DFT results

We ran HSE06 (relaxed in HSE06) on an H at an O vacancy site in amorphous In Zn oxide with In and Zn in the atomic ratio 1:3 (site average, EF at the conduction-band edge, referenced to ½O2 and ½H2) (remark: a learned potential made the glass; not checked against measurements; some of its traps are shallow in r2SCAN, and may ionise in a larger cell) and found that its formation energy (charge -1) is 4.86 eV.
When Mo(HN(CH3)2)(N(CH3)2)3N adsorbed on Mo/N-terminated β-Mo2N(001) is calculated with optB88-vdW//rev-vdW-DF2 (remark: the same calculation in rev-vdW-DF2 missed its lab check; some starts fell apart, so it may be short-lived), the formation energy (against Mo(s), CH4(g), NH3(g) and H2(g)) is 3.99 eV.
When an interstitial O2 molecule in amorphous In-Ga-Zn oxide (In:Ga:Zn = 1:1:4) (void-adjacent site where it sits as triplet O2 in charge state 0, neither O bonded to a metal, EF at the CBM, relative to O2 gas) is calculated with HISS (remark: a learned potential made the glass; not checked against measurements, and a related check on crystals missed; without dispersion; one site in one model), the formation energy (charge 0) is 0.45 eV, the formation energy (charge -1) is -0.81 eV and the formation energy (charge -2) is -1.42 eV.
When O_i defect in amorphous In-Ga-Zn oxide, cation ratio In:Ga:Zn = 3:2:1 (site whose q = 0 relaxed structure is a peroxide, In–O distances 2.12 and 2.18 Å to one O and 2.19 and 2.25 Å to its partner, n-type limit with EF at the CBM, ½O2 reservoir) is calculated with DFT-HSE06 (remark: a learned potential made the glass; not checked against measurements, and a related check on crystals missed; a single hole may be bound too weakly; one site in one model; includes a lasting rearrangement of the glass), the formation energy (charge -1) is 0.41 eV.
When adsorbed CH2C(CH)CH on silicon-terminated MoSi2(10-11) (hexagonal polymorph) is calculated with rev-vdW-DF2 (remark: this method missed its lab check), the formation energy (against CH4(g) and H2(g)) is 3.36 eV.
We ran DD-PBE0 on interstitial F in amorphous In-Ga-Zn oxide (In:Ga:Zn = 3:1:2) (at a site where it rests at charge -1 as a fluoride ion, with F bonded to Zn at 2.02 Å, Zn at 2.07 Å, In at 2.31 Å, Fermi level at the conduction band minimum, against ½F2) (remark: a learned potential made the glass; not checked against measurements; one site in one model) and found that its formation energy (charge -1) is -3.27 eV.
We ran HISS on a-Ga-Zn-O (Ga:Zn = 5:1) containing an Cl_i defect (where the charge -1 state is a chloride ion with Cl bound to one Ga at 2.42 Å and one Zn at 2.52 Å, Fermi energy at the conduction band edge, relative to half a Cl2 molecule) (remark: a learned potential made the glass; not checked against measurements; one site in one model) and found that its formation energy (charge -1) is -1.29 eV.
When CH3NHCH adsorbed on Ni(111) is calculated with RPBE//rev-vdW-DF2 (remark: the same calculation in rev-vdW-DF2 missed its lab check), the formation energy (against CH4(g), NH3(g) and H2(g)) is 3.01 eV.
We ran HISS on the F_O defect in a-In-Ga-Zn-O with a cation ratio of In:Ga:Zn = 1:4:1 (on a threefold O site with Ga neighbors at 1.81, 1.93 and 1.94 Å in the pristine host, Fermi energy at the conduction band edge, with respect to ½F2 and ½O2) (remark: a learned potential made the glass; not checked against measurements; one site in one model; the ion has left its site, so it's more like an interstitial near a neutral vacancy) and found that its formation energy (charge -1) is 0.38 eV.
When incoming O atom adsorbed on Ru(0001) with 15.7 Si per nm² already on the surface (lateral cell area: 1.02 nm²) is calculated with RPBE//rev-vdW-DF2 (remark: the same calculation in rev-vdW-DF2 missed its lab check on clean surfaces; the layer is metastable), the formation energy (against H2O(g) and H2(g)) is -0.20 eV and the change in adsorption energy from the clean surface (positive if weaker) is -0.02 eV.
When IrO(chd) adsorbed on Ir(211) (chd: 1,3-cyclohexadiene) is calculated with optB88-vdW//rev-vdW-DF2 (remark: the same calculation in rev-vdW-DF2 missed its lab check), the formation energy (against Ir(s), CH4(g), H2O(g) and H2(g)) is 4.49 eV.
When the N_O defect in a-In-Ga-Zn-O with a cation ratio of In:Ga:Zn = 10:1:1 (O site originally coordinated by Ga (1.84 Å) and two In (2.04, 2.14 Å), EF at the CBM, referenced to ½N2 and ½O2) is calculated with DFT-r2SCAN (remark: a learned potential made the glass; not checked against measurements, and a related check on crystals missed; a single hole may be bound too weakly; one site in one model), the formation energy (charge 0) is 4.67 eV.
When a V_O+2H complex in a-InGaZnO4 (site average, EF at the conduction-band edge, referenced to ½O2 and ½H2) is calculated with HSE06 (relaxed in HSE06) (remark: a learned potential made the glass; not checked against measurements; some of its traps are shallow in r2SCAN, and may ionise in a larger cell), the formation energy (charge 0) is 3.81 eV.
We ran RPBE//rev-vdW-DF2 on CC(C)O on Mo(321) (remark: the same calculation in rev-vdW-DF2 missed its lab check) and found that its formation energy (against CH4(g), H2O(g) and H2(g)) is 4.14 eV.
When an interstitial H2 molecule in amorphous In-Ga-Zn oxide (In:Ga:Zn = 1:2:1) (mean over sites beside voids, Fermi level at the conduction band minimum, against H2 gas) is calculated with HSE06 (relaxed in HSE06) (remark: a learned potential made the glass; not checked against measurements), the formation energy (charge 0, where H2 stays whole) is 0.21 eV.
We ran DFT-r2SCAN on chlorine substituting for oxygen in amorphous indium gallium oxide with In:Ga = 1:2 (at an O site originally bonded to Ga at 1.79 Å, Ga at 1.83 Å, Fermi level at the conduction band minimum, against ½Cl2 and ½O2) (remark: a learned potential made the glass; not checked against measurements; one site in one model) and found that its formation energy (charge +1) is 2.41 eV and its formation energy (charge -1) is 3.08 eV.